Computed values

Mo4S5Se3 in P3m1 / GFN1-xTB (tight binding) (remark: doubtful: it relaxed to a cell whose proportions differ from the given one's by over 8%) / electron effective mass 0.81 mₑ
PbHgSe2, sheet, -1.5% biaxial strain in its plane / GLLB-SC / electron effective mass 0.10 mₑ
CsPbIF2 in P4/mmm / AM05 / electron effective mass 0.23 mₑ
TiSi2C3 in P3m1, [0001] axis strained uniaxially by +1% / DFT (PBE) (remark: doubtful: the k-points may have missed a band edge, or a crossing of bands) / electron effective mass 1.12 mₑ
cubic CsPbBr3 in Pm-3m, +1.5% equibiaxial strain in (001) / DFT (PBE) / electron effective mass 0.24 mₑ
ScGa2In3N6 in Cm / DFT (PBEsol) / electron effective mass 0.13 mₑ
ZnHgI4 in P-4m2 / PBE+D3(BJ) / electron effective mass 0.23 mₑ
ScAlN2 in R3m, +1.5% equibiaxial strain in (10-10) / mBJ (remark: doubtful: the k-points may have missed a band edge, or a crossing of bands) / electron effective mass 1.71 mₑ
MgCdZn2Te4 in Cm / DFT (PBEsol) / electron effective mass 0.10 mₑ
In3GaTe2Se2 in P3m1, [1-100] axis strained uniaxially by -1% / PBE+D3(BJ) / electron effective mass 0.06 mₑ
Sc5In2N7 in R-3m / DFT (PBE) / electron effective mass 0.50 mₑ
BaSrTi2O6 in Pm, -0.8% equibiaxial strain in (100) / vdW-DF-cx / electron effective mass 0.58 mₑ
YLuO3 in Pm-3m / r2SCAN meta-GGA / electron effective mass 0.59 mₑ
PbS in Cmcm, on the lattice of SnS / rev-vdW-DF2 / electron effective mass 0.20 mₑ; vs expt.: PbS (Fm-3m): electron mass = 0.16 m_e (300 K, n-type, 1-17e17 cm-3, apparent Faraday mass assuming spherical energy surfaces, Faraday rotation)
Zr2GeSiO8 in I-4, +1% equibiaxial strain in (100) / DFT (PBE) (remark: doubtful) / electron effective mass 1.49 mₑ
Cd2Zn2S3Se in P3m1 / revPBE / electron effective mass 0.13 mₑ
InAlSeTe in P3m1, +0.8% biaxial strain in the (0001) plane / DFT-LDA / electron effective mass 0.10 mₑ
La5YO9 in R3, +1.2% equibiaxial strain in (0001) / DFT (PBEsol) / electron effective mass 1.20 mₑ
α-Si3N4, under biaxial strain of +1% in the (0001) plane, other dimensions fixed / GFN1-xTB (tight binding) / electron effective mass 0.83 mₑ; vs expt.: Si3N4 (amorphous): electron mass = 0.5 m_e (film, approximate value)
vacancy-ordered double perovskite Rb2SnBr6, -1.5% equibiaxial strain in (001) / DFT (PBEsol) / electron effective mass 0.29 mₑ
Zr3TiO8 in Pmmm / DFT (PBEsol) (remark: doubtful) / electron effective mass 1.58 mₑ
HfPtS4 in P2/m, -1.5% equibiaxial strain in (100) / PBE+D3(BJ) / electron effective mass 0.42 mₑ
Mg2GeO2S2 in Cm, +1.2% equibiaxial strain in (001) / DFT (PBEsol) / electron effective mass 0.28 mₑ
Hf3ZrSe8 in C2/m, +2% biaxial strain in the (100) plane / DFT (PBE) (remark: doubtful) / electron effective mass 0.52 mₑ